DFT results

[detailed balance with unit sticking on rev-vdW-DF2] CH₂CNH* on Al/Cu-terminated η2-CuAl(001), Miller indices in the b < c < a setting (remark: this method missed its lab check on binding energies): log10 of the desorption rate constant in s⁻¹ (200 °C) = -10.5, log10 of the desorption rate constant in s⁻¹ (300 °C) = -5.4, log10 of the desorption rate constant in s⁻¹ (400 °C) = -1.9
[detailed balance with unit sticking on RPBE//rev-vdW-DF2] Al(EtCp) adsorbed on Al/Ru-terminated RuAl(110) (remark: the same calculation in rev-vdW-DF2 missed its lab check on binding energies): log10 of the desorption rate constant in s⁻¹ (200 °C) = -3.6, log10 of the desorption rate constant in s⁻¹ (300 °C) = 0.1, log10 of the desorption rate constant in s⁻¹ (400 °C) = 2.7
[detailed balance with unit sticking on rev-vdW-DF2] AlBrI₂ adsorbed on Al-terminated D023-ZrAl₃(110) (remark: this method missed its lab check on binding energies; some starts fell apart, so it may be short-lived): log10 of the desorption rate constant in s⁻¹ (200 °C) = -9.2, log10 of the desorption rate constant in s⁻¹ (300 °C) = -4.7, log10 of the desorption rate constant in s⁻¹ (400 °C) = -1.5
[detailed balance with unit sticking on RPBE//rev-vdW-DF2] adsorbed Al(CH₃)F₂ on Al-terminated Ni₂Al₃(10-11) (remark: the same calculation in rev-vdW-DF2 missed its lab check on binding energies): log10 of the desorption rate constant in s⁻¹ (200 °C) = -0.6, log10 of the desorption rate constant in s⁻¹ (300 °C) = 2.5, log10 of the desorption rate constant in s⁻¹ (400 °C) = 4.7
[detailed balance with unit sticking on optB88-vdW//rev-vdW-DF2] HCOOH adsorbed on Ir(100) (remark: the same calculation in rev-vdW-DF2 missed its lab check on binding energies): log10 of the desorption rate constant in s⁻¹ (200 °C) = 7.6, log10 of the desorption rate constant in s⁻¹ (300 °C) = 9.1, log10 of the desorption rate constant in s⁻¹ (400 °C) = 10.1
[detailed balance with unit sticking on optB88-vdW//rev-vdW-DF2] BH2OC(CF3)(CHC(CF3)(O)) adsorbed on Rh(100) (remark: the same calculation in rev-vdW-DF2 missed its lab check on binding energies; a lower, chelated state may have been missed; some starts fell apart, so it may be short-lived): log10 of the desorption rate constant in s⁻¹ (200 °C) = -9.3, log10 of the desorption rate constant in s⁻¹ (300 °C) = -4.5, log10 of the desorption rate constant in s⁻¹ (400 °C) = -1.1
[detailed balance with unit sticking on rev-vdW-DF2] CF₂CCHC(CF₂)OH on Al/Cu-terminated θ-CuAl₂(101) (remark: this method missed its lab check on binding energies): log10 of the desorption rate constant in s⁻¹ (200 °C) = -4.6, log10 of the desorption rate constant in s⁻¹ (300 °C) = -0.4, log10 of the desorption rate constant in s⁻¹ (400 °C) = 2.5